Computed values

crystal  functional  remark  dielectric constant (electronic part)  static dielectric constant
glassy silicon barium zirconium oxide (Ba/(Si+Ba+Zr) = 0.26, Zr/(Si+Ba+Zr) = 0.16)  r2SCAN+rVV10  a learned potential made the glass  2.82  9.46
glassy silicon magnesium oxide (Mg/(Si+Mg) = 0.36)  r2SCAN+rVV10  a learned potential made the glass  2.42  5.89
glassy zinc gallium tin tungsten oxide (Ga/(Zn+Ga+Sn+W) = 0.3, Sn/(Zn+Ga+Sn+W) = 0.14, W/(Zn+Ga+Sn+W) = 0.14)  r2SCAN+rVV10  a learned potential made the glass  3.88  14.6
glassy IZO (In:Zn = 68:32)  r2SCAN+rVV10  a learned potential made the glass  4.55  15.1
glassy aluminum lanthanum boron silicon oxide (La/(Al+La+B+Si) = 0.24, B/(Al+La+B+Si) = 0.16, Si/(Al+La+B+Si) = 0.14)  r2SCAN+rVV10  a learned potential made the glass  3.01  11.5
amorphous Ga79Si21 oxide  r2SCAN+rVV10  a learned potential made the glass  3.13  9.35
glassy Zr-Ti-O (cation ratio Zr:Ti = 53:47)  r2SCAN+rVV10  a learned potential made the glass  5.01  25.4
glassy magnesium zinc gallium hafnium oxide (Zn/(Mg+Zn+Ga+Hf) = 0.29, Ga/(Mg+Zn+Ga+Hf) = 0.23, Hf/(Mg+Zn+Ga+Hf) = 0.19)  r2SCAN+rVV10  a learned potential made the glass  3.63  12.9
glassy Se-Te-Ge-Sb (26 at.% Te, 15 at.% Ge and 12 at.% Sb, balance Se)  r2SCAN+rVV10  a learned potential made the glass  9.79  17.5
glassy Se-Ge-In-P (21 at.% Ge, 20 at.% In and 12 at.% P, balance Se)  r2SCAN+rVV10  a learned potential made the glass  10.5  22.7
glassy SiAlHfON (14.6 at.% Si, 11.3 at.% Al, 10.6 at.% Hf, 55.2 at.% O and 8.2 at.% N)  r2SCAN+rVV10  a learned potential made the glass  3.20  9.46
amorphous Hf52Sc48 oxynitride with 29% N  r2SCAN+rVV10  a learned potential made the glass  5.22  23.0
glassy zirconium zinc oxide (Zn/(Zr+Zn) = 0.28)  r2SCAN+rVV10  a learned potential made the glass  4.54  21.3
glassy gallium zinc oxide (Ga0.95Zn0.05O1.475)  r2SCAN+rVV10  a learned potential made the glass  3.62  12.6
glassy aluminum strontium oxide (Sr/(Al+Sr) = 0.3)  r2SCAN+rVV10  a learned potential made the glass  2.83  9.87
glassy IGTO (In:Sn:Ga = 39:38:23)  r2SCAN+rVV10  a learned potential made the glass  4.23  15.4
amorphous Ga43Sn42Zn9Al6 oxide  r2SCAN+rVV10  a learned potential made the glass  3.88  13.1
glassy hafnium lanthanum scandium oxide (La/(Hf+La+Sc) = 0.37, Sc/(Hf+La+Sc) = 0.22)  r2SCAN+rVV10  a learned potential made the glass  4.26  23.4
glassy tin gallium zinc oxide (Ga/(Sn+Ga+Zn) = 0.16, Zn/(Sn+Ga+Zn) = 0.13)  r2SCAN+rVV10  a learned potential made the glass  4.18  15.9
glassy HfBaON (26.8 at.% Hf, 14.4 at.% Ba, 40.6 at.% O and 18.2 at.% N)  r2SCAN+rVV10  a learned potential made the glass  4.47  19.1
glassy tin silicon aluminum tungsten oxide (Si/(Sn+Si+Al+W) = 0.1, Al/(Sn+Si+Al+W) = 0.09, W/(Sn+Si+Al+W) = 0.07)  r2SCAN+rVV10  a learned potential made the glass  3.85  12.7
glassy LaZrON (19.6 at.% La, 19.6 at.% Zr, 45.7 at.% O and 15.2 at.% N)  r2SCAN+rVV10  a learned potential made the glass  5.09  25.5
glassy hafnium aluminum niobium oxide (Hf0.76Al0.19Nb0.05O1.93)  r2SCAN+rVV10  a learned potential made the glass  4.19  18.0
amorphous Si68Al18Ca14 oxynitride with 25% N  r2SCAN+rVV10  a learned potential made the glass  2.86  7.19
glassy HfScSiAlON (23.3 at.% Hf, 9.2 at.% Sc, 5.6 at.% Si, 2 at.% Al, 29.9 at.% O and 29.9 at.% N)  r2SCAN+rVV10  a learned potential made the glass  5.51  23.8
glassy Se-Ge-As (37 at.% Ge and 23 at.% As, balance Se)  r2SCAN+rVV10  a learned potential made the glass  11.2  18.0
glassy Zr-Ti-O (cation ratio Zr:Ti = 67:33)  r2SCAN+rVV10  a learned potential made the glass  5.01  27.3
glassy ZTO (Sn:Zn = 51:49)  r2SCAN+rVV10  a learned potential made the glass  4.27  14.1
glassy SiMgLaON (28.8 at.% Si, 7 at.% Mg, 3.1 at.% La, 44.6 at.% O and 16.5 at.% N)  r2SCAN+rVV10  a learned potential made the glass  2.98  8.11
glassy B-N-C (39 at.% N and 13 at.% C, balance B, 3.109 g/cc)  r2SCAN+rVV10  a learned potential made the glass; the glass is under strong stress  5.86  10.8
glassy Si0.289B0.355N0.355:H (24 at.% H, 2.616 g/cc)  r2SCAN+rVV10  a learned potential made the glass; the glass is under strong stress  6.34  10.6
glassy SiN0.587 (2.482 g/cc)  r2SCAN+rVV10  a learned potential made the glass  9.03  12.4